First-principles data

GLLB-SC gives antifluorite Na2Se (space group Fm-3m) an electronic band gap (DFT, GLLB-SC) of 4.85 eV. GLLB-SC predicts that MoSBr (space group F-43m) has an electronic band gap (DFT, GLLB-SC) of 1.61 eV.